DFT results

Bi3SeCl7 [P3m1] | r2SCAN+rVV10 | closest Bi–Cl contact distance: 2.74 angstrom | closest Bi–Se contact distance: 2.81 angstrom
Au3SnP7 [P21/m] | r²SCAN | dNN(P–P): 2.19 angstrom | closest Au–P contact distance: 2.43 angstrom | closest Sn–P contact distance: 2.64 angstrom
CdInICl2 [P2_1/m] | r2SCAN+rVV10 | closest Cd–Cl contact distance: 2.46 angstrom | closest Cd–I contact distance: 2.81 angstrom | closest In–Cl contact distance: 3.11 angstrom
LaIBr [Cmcm] | r2SCAN+rVV10 | closest La–Br contact distance: 3.17 angstrom | closest La–I contact distance: 3.34 angstrom
Zr8Co2N [C2/m] | r²SCAN | closest Zr–N contact distance: 2.24 angstrom | closest Zr–Co contact distance: 2.56 angstrom
CuNiF5 [P-1] | r²SCAN | closest Cu–F contact distance: 1.82 angstrom | closest Ni–F contact distance: 1.85 angstrom
U3TaC4 [P2/c] | r²SCAN | closest Ta–C contact distance: 2.26 angstrom | closest U–C contact distance: 2.37 angstrom
Zr8C3N2 [C2/m] | r²SCAN | closest Zr–N contact distance: 2.25 angstrom | closest Zr–C contact distance: 2.27 angstrom
Cd2IBr3 [C2/m] | r2SCAN+rVV10 | closest Cd–Br contact distance: 2.74 angstrom | closest Cd–I contact distance: 2.92 angstrom
Cu2GeS3 [Imm2] | r²SCAN | closest Ge–S contact distance: 2.21 angstrom | closest Cu–S contact distance: 2.27 angstrom
YSe3 [Cmcm] | r2SCAN+rVV10 | dNN(Se–Se): 2.75 angstrom | closest Y–Se contact distance: 2.88 angstrom
In4Sn3O12 [P1] | r²SCAN | closest Sn–O contact distance: 2.02 angstrom | closest In–O contact distance: 2.09 angstrom
Ca4Ti4O11 [P1] | r2SCAN+U | closest Ti–O contact distance: 1.84 angstrom | closest Ca–O contact distance: 2.31 angstrom
TlScP2S7 [C2] | r2SCAN+rVV10 | closest P–S contact distance: 2.01 angstrom | closest Sc–S contact distance: 2.55 angstrom | closest Tl–S contact distance: 3.38 angstrom
MgMo2O7 [P2_1/c] | r²SCAN | closest Mo–O contact distance: 1.70 angstrom | closest Mg–O contact distance: 2.03 angstrom
B2 YbZn [Pm-3m] | r²SCAN | closest Yb–Zn contact distance: 3.07 angstrom
Ca2RhIn [Cm] | r2SCAN+rVV10 | closest Rh–In contact distance: 2.70 angstrom | closest Ca–Rh contact distance: 2.87 angstrom
LaCu3Ru4O12 [Im-3] | r²SCAN | closest Cu–O contact distance: 1.93 angstrom | closest Ru–O contact distance: 2.00 angstrom | closest La–O contact distance: 2.64 angstrom
BaNiCl5 [Immm] | r2SCAN+U+rVV10 | closest Ni–Cl contact distance: 2.22 angstrom | closest Ba–Cl contact distance: 3.23 angstrom
U2O2Cl5 [Cmmm] | r2SCAN+U | closest U–O contact distance: 2.06 angstrom | closest U–Cl contact distance: 2.75 angstrom
Ti3V2O9 [C2/c] | r2SCAN+U | closest V–O contact distance: 1.88 angstrom | closest Ti–O contact distance: 1.90 angstrom
MoFe2P12 [Pbcn] | r²SCAN | closest Fe–P contact distance: 2.15 angstrom | dNN(P–P): 2.23 angstrom | closest Mo–P contact distance: 2.48 angstrom
La4Co3MnO12 [P-1] | r²SCAN | closest Mn–O contact distance: 1.90 angstrom | closest Co–O contact distance: 1.92 angstrom | closest La–O contact distance: 2.40 angstrom
CaPdF6 [R-3] | r²SCAN | closest Pd–F contact distance: 1.91 angstrom | closest Ca–F contact distance: 2.27 angstrom